Calculated properties

Hf2PtNiGe2 (P-4m2) was studied in PBEsol (remark: doubtful), where its mean electronic relative permittivity equals 18.35 and its long-wavelength refractive index (mean over directions) equals 4.284.
TaNb3N4O4 (Cm) was studied in r2SCAN, where its mean electronic relative permittivity equals 7.720 and its long-wavelength refractive index (mean over directions) equals 2.778.
Within EV93, Cs2SiP2 (Ibam) is found to have a mean electronic relative permittivity of 5.026 and a long-wavelength refractive index (mean over directions) of 2.242.
In3BP3Sb (Amm2) was studied in AK13 (remark: doubtful), where its mean electronic relative permittivity equals 10.66 and its long-wavelength refractive index (mean over directions) equals 3.266.
hexagonal GaP (+0.5% biaxial strain in the (11-20) plane) was studied in PBEsol (remark: doubtful), where its mean electronic relative permittivity equals 10.44 and its long-wavelength refractive index (mean over directions) equals 3.231. As measured, unstrained GaP (F-43m) has a refractive index of 3.3 (at 1-2 THz). As measured, unstrained GaP (cubic, F-43m) has an electronic permittivity of 9.
Within PBEsol, RbZnP (P63/mmc) (remark: doubtful) is found to have a mean electronic relative permittivity of 8.409, a mean lattice thermal conductivity at 300 K of 4.286 W/(m K), a lattice thermal conductivity across the c axis at 300 K of 5.577 W/(m K), a lattice thermal conductivity along the c axis at 300 K of 1.704 W/(m K), a mean lattice thermal conductivity at 300 K with a single isotope of each element of 4.490 W/(m K) and a long-wavelength refractive index (mean over directions) of 2.900.
CsMgSbBr6 (P312) (at 1.5 GPa) was studied in r2SCAN+D3(BJ), where its mean electronic relative permittivity equals 3.610, its long-wavelength refractive index (mean over directions) equals 1.900 and its birefringence (extraordinary less ordinary index) equals -0.129.
Within PBEsol, KCaI2Br (P1) is found to have a mean electronic relative permittivity of 3.148 and a long-wavelength refractive index (mean over directions) of 1.774.
MgCd2Zn2Te5 (Imm2) was studied in PBEsol (remark: doubtful), where its mean electronic relative permittivity equals 8.200 and its long-wavelength refractive index (mean over directions) equals 2.864.
Within PBEsol, CdZn2SSe2 (Cm) (remark: doubtful) is found to have a mean electronic relative permittivity of 7.185 and a long-wavelength refractive index (mean over directions) of 2.680.
Within LDA, RbTaF6 (Fm-3m) (+3% uniaxial strain along [111]) is found to have a mean electronic relative permittivity of 1.708, a long-wavelength refractive index (mean over directions) of 1.307 and a birefringence (extraordinary less ordinary index) of 0.002.
Within PBEsol, AlSiO3 (P-31m) is found to have a mean electronic relative permittivity of 3.231, a long-wavelength refractive index (mean over directions) of 1.797 and a birefringence (extraordinary less ordinary index) of -0.019.
Within r2SCAN, InAl2GaP4 (Pmm2) is found to have a mean electronic relative permittivity of 8.366 and a long-wavelength refractive index (mean over directions) of 2.892.
ordered Ga0.5Al0.5P (C2/m) (at 2 GPa) was studied in r2SCAN+D3(BJ) (remark: doubtful), where its mean electronic relative permittivity equals 10.26 and its long-wavelength refractive index (mean over directions) equals 3.204.
Al3Ga2Sb2As3 (Cm) was studied in r2SCAN, where its mean electronic relative permittivity equals 10.45 and its long-wavelength refractive index (mean over directions) equals 3.233.
MgCd2Zn5Se8 (P3m1) was studied in PBEsol (remark: doubtful), where its mean electronic relative permittivity equals 7.079, its mean lattice thermal conductivity at 300 K equals 5.104 W/(m K), its lattice thermal conductivity across the c axis at 300 K equals 5.848 W/(m K), its lattice thermal conductivity along the c axis at 300 K equals 3.615 W/(m K), its mean lattice thermal conductivity at 300 K with a single isotope of each element equals 5.277 W/(m K) and its long-wavelength refractive index (mean over directions) equals 2.661.